Calculated properties

[r²SCAN] Y3RhSn3Ge2 [P-62m]: atomic volume = 22.6 Å³/atom
[r²SCAN] Ga6 Pt4 Sr1 [P-6m2]: atomic volume = 17.4 Å³/atom